Computed values

## berthierite (FeSb2S4)
r²SCAN results
density: 4.54 g/cm³
energy above competing phases: 37 meV/atom
cohesive energy: 3.42 eV/atom
observed: density = 4.64 g/cm³ (berthierite)

## YMg2In3(103) slab [Pmmm, #47]
PBEsol results
work function: 3.78 eV

## CaIn2P2 [P63/mmc, #194]
a thermal average over PBEsol's bands (fitted to HSE06's) results
electrons' conductivity mass on HSE06's bands: 0.289 mₑ
holes' conductivity mass on HSE06's bands: 0.241 mₑ

## Zr3Al3C5 [P63/mmc], wavelength: 555, thickness: 200
PBEsol results
least plasma energy over polarisations: 0.60 eV
ratio of the second-greatest to the greatest of the three principal plasma energies: 1
width of the clear window above the lowest plasmon: 0.03 eV
reflectance at 555 nm: 32 %
plasmonic quality −ε1/ε2 at 555 nm: 0.00
lightness L*: 63.2

## LiPd5 [C2/m, #12]
r²SCAN results
density: 10.26 g/cm³
energy above competing phases: 40 meV/atom
cohesive energy: 3.84 eV/atom
states at Fermi level: 1.09 per eV per atom

## Zr3N [R-3c, #167]
phonons alone in r2SCAN, at 300 K results
mean free path of electrons at 300 K in r2SCAN, with any correction for spin-orbit coupling: 2.6 nm
phonon-limited resistivity at 300 K: 65.48 μΩ cm

## Mg2Ge3O8 [P63mc, #186]
r2SCAN+U results
bulk modulus: 163 GPa

## Ni3Be2Si(10-11) slab [P-3m1, #164], ISPIN = 1
PBEsol results
surface energy: 2.30 J/m²

## LiGdCuTe4 [Pmm2, #25]
HSE06 results
theoretical band gap: 0.00 eV

## Bi3AlS6 [P21/m, #11], temperature: 600, bands: hse06, carriers: holes, doping: 19
AMSET without the carriers' screening of phonons (r2SCAN's bands fitted to HSE06's, with spin-orbit coupling) results
Seebeck coefficient with 10¹⁹ holes per cm³ at 600 K by AMSET: 479 μV/K
peak power factor with holes at 600 K by AMSET: 3.0 μW/(cm K²)
peak power factor with holes at 600 K by AMSET along the best axis: 5.2 μW/(cm K²)
ratio of the best axis's peak power factor with holes at 600 K by AMSET to the worst axis's at that doping: 22.6
peak figure of merit with holes at 600 K for an assumed lattice: 0.17

## CaTi2SnO6 [Amm2, #38]
r2SCANh results
static dielectric constant: 18.0

## NbMo3(211) slab [Fm-3m, #225]
r2SCAN+rVV10 results
work function: 4.03 eV

## SrAu2SiSe4 [I222]
r2SCAN+rVV10 results
volume: 25.9 Å³ per atom

## Rh2In2Sn [P-3m1]
r2SCAN+rVV10 results
density: 9.74 g/cm³
energy above competing phases: 15 meV/atom
cohesive energy: 4.57 eV/atom
states at Fermi level: 0.40 per eV per atom

## Mg2Sn3O8 [P63mc, #186]
r2SCANh results
theoretical band gap: 3.86 eV

## AgBe2AlTe4 [I-42m, #121]
r2SCAN's bands fitted to HSE06's (with spin-orbit coupling) results
band gap of the bands used, in HSE06 with spin-orbit coupling: 2.08 eV

## Ba8AuBi5(110) slab [I-4, #82]
r2SCAN+rVV10 results
surface energy: 0.58 J/m²

## Zr2Ir(101) slab [I4/mcm, #140]
r²SCAN results
work function: 3.75 eV

## NbV2C [Cmmm, #65]
r²SCAN results
volume: 12.7 Å³ per atom

## Ca2Mn3O8 [C2/m]
Boltzmann equation in the hybrid HSE06 results
share of the lattice thermal conductivity that is tunnelling between modes at 300 K by the Boltzmann equation in HSE06: 1.81 %
mean width of the phonons, as a share of their frequency, at 300 K by the Boltzmann equation in HSE06: 0.83 %

## InAlN2 [I-42d]
r²SCAN results
bulk modulus: 173 GPa

## CuSn2As3 [Cc, #9]
Meep, on r2SCAN results
wire-grid extinction ratio at 365 nm: 32.1 dB
wire-grid transmittance at 365 nm: 64 %

## Ga4Se3S [P63mc, #186]
r2SCAN+rVV10 results
lattice thermal conductivity along a at 300 K by the Boltzmann equation in r2SCAN: 25.20 W/(m K)
lattice thermal conductivity along b at 300 K by the Boltzmann equation in r2SCAN: 25.20 W/(m K)
lattice thermal conductivity along c at 300 K by the Boltzmann equation in r2SCAN: 0.94 W/(m K)
free path beyond which half of the heat is carried at 300 K by the Boltzmann equation in r2SCAN: 108.5 nm
mean lattice thermal conductivity with one isotope of each element at 300 K by the Boltzmann equation in r2SCAN: 18.09 W/(m K)
share of the heat-carrying phonons' scattering that is by four-phonon collisions at 300 K by the Boltzmann equation in r2SCAN: 9.0 %

## Ag2CdSnTe3S [Cm]
HSE06 results
theoretical band gap: 0.67 eV